Simulation summary

Cl6 Mg1 Sn1 (R-3) by GGA-PBEsol => bulk modulus K 26 GPa
hafnium diarsenide (P4/nmm) by r²SCAN => lowest zone-center optical phonon frequency (negative if imaginary) 61.40 cm⁻¹
Al2 Ir1 Pt1 (P4/mmm) by GGA-PBEsol => lowest zone-center optical phonon frequency (negative if imaginary) 66.26 cm⁻¹
As4 Cd1 Hg1 Sr4 (Cm) by GGA-PBEsol => bulk modulus K 43 GPa